Calculated properties

gas-phase ligand exchange Ru(Me-amd)2(CO)2 + AlH3 → RuH(Me-amd)(CO)2 + AlH2(Me-amd), Me-amd: N,N'-dimethylacetamidinate; transition-state theory with Eckart tunneling on PBE0-D3(BJ)//ωB97X-D3(BJ) (remark: not checked against measurements; in ωB97M-V at 300 °C it's limited by collisions, so only an upper bound; one step's saddle wasn't found in DFT; overstated, as the saddle lies below the reactants); log₁₀[k_∞(100 °C)/(cm³ molec⁻¹ s⁻¹)] -9.4; log₁₀[k_∞(200 °C)/(cm³ molec⁻¹ s⁻¹)] -9.3; log₁₀[k_∞(300 °C)/(cm³ molec⁻¹ s⁻¹)] -9.3; log₁₀[k_∞(400 °C)/(cm³ molec⁻¹ s⁻¹)] -9.3
substitutional nitrogen impurity (N_O) in amorphous In-Ga-Zn-O of composition In:Ga:Zn = 4:1:1, charge 0, bonds r(Ga–N) = 1.90 Å and 1.90 Å, r(In–N) = 2.15 Å; r2SCAN (remark: a learned potential made the glass); Bader effective charge of that N -1.15 e
S-covered Ni(111) at a coverage of 9.6 S atoms/nm², starting from the clean surface, removal of one surface atom as Ni(g), 0.62 nm² slab cell; r²SCAN+rVV10 (remark: not checked against measurements; a rebuilt layer, which a real surface needn't reach; an upper bound; its electronic state is in doubt); removal energy at the easiest site found, with any ligands taken from the surface 5.05 eV
amorphous In-Ga-Zn oxide (In:Ga:Zn = 10:1:1), O atom (bonded to 4 In at 2.13 to 2.38 Å), defect-free, quenched sample 4; r2SCAN (remark: such values missed their lab check; a learned potential made the glass; the sign means little, as η is near 1); ¹⁷O quadrupole coupling constant (C_Q) -2.92 MHz; EFG asymmetry parameter η 0.97
Al8Mo3 (space group C2/m), native Al interstitial (Al_i), lattice parameter β = 101 deg; r2SCAN (remark: not checked against measurements); effective energy of formation of the defect at 300 °C, stoichiometric crystal 4.07 eV
reaction Fe(C4H6)(CO)2(g) + e⁻ → Fe(C4H6)(CO)⁻(g) + CO(g), ligand: butadiene; PBE0-D3(BJ)//ωB97X-D3(BJ) (remark: not checked against measurements; a ground state's spin is unsure); 0 K thermochemical limit for the reaction 0.33 eV
aqueous Si–N cleavage of the Si(NH2)F2-NH2 cluster model of SiN_x with water as the reactant and H3PO4 as the promoter, extra explicit waters: 3, etchant: 1 M, mechanism: associative; PBE0-D3(BJ)/SMD//B3LYP-D4 (remark: this method missed its lab check); Gibbs energy of the seventh transition state relative to the separated reactants (Si-N breaks, 25 °C) -23.5 kJ/mol; Gibbs energy ΔG of the post-reactive complex relative to the reactants at infinite separation (25 °C) -94.4 kJ/mol
gaseous Pt(CO)2(CNMe), name: dicarbonyl(methyl isocyanide)platinum; ωB97M-V//ωB97X-D3(BJ); Pt(5d) character of the hole left by vertical ionisation 53 %; C(2s) character of the hole left by vertical ionisation 14 %; C(2p) character of the hole left by vertical ionisation 13 %; N(2p) character of the hole left by vertical ionisation 8 %; O(2p) character of the hole left by vertical ionisation 6 %; contribution from outside the free atoms' occupied shells to the orbital emptied by vertical ionisation 5 %
clean Cu(111), surface Cu atom (bonded to 9 Cu, and to Si of the adsorbate; level with the adsorbate-free surface's top heavy atom; one of 2 alike) beside reacted SiH2I2 (split into H2ISi (on Cu) and I (on Cu)), adsorption density 1.14 nm⁻²; RPBE ΔSCF on r²SCAN+rVV10 geometries (remark: its lab check passed, but had no case like this; other products may be lower); binding energy E_b of the copper 2p3/2 level with respect to the Fermi energy after calibration to one experimental line 932.81 eV; Cu 2p3/2 relative binding energy (substrate line set to zero) 0.00 eV
CH3C adsorbed on δ-Ni2Si(100) (b < a < c setting) with Ni termination; rev-vdW-DF2 (remark: this method missed its lab check); E_f (vs. CH4(g), H2(g)) 2.02 eV
Si4O5N2/Si(001) interface, Si dangling bond (backed by three Si, a model of the Pb1 centre) near the interface, 1.0 Å into the Si from interface 2, total charge 0, reaction: Si-H + H2O → Si-OH + H2; RPBE (remark: one path at one site in one model; the bonds that change differ from those named; the products have a lower arrangement; not checked against measurements); reverse barrier 1.37 eV; E_FS − E_IS 0.67 eV
amorphous indium zinc oxide with an atomic In:Zn ratio of 1:5, O atom (bonded to 5 Zn; 2.92 Å from the defect) at interstitial H (charge -1; as H on metal; nearest metals Zn at 1.6 Å, In at 2.1 Å, Zn at 2.6 Å, Zn at 3.2 Å and Zn at 3.2 Å); HSE06 on r²SCAN geometries (remark: such values missed their lab check; a learned potential made the glass; usually not the lowest form at this charge); ¹⁷O quadrupole coupling constant (C_Q) 1.22 MHz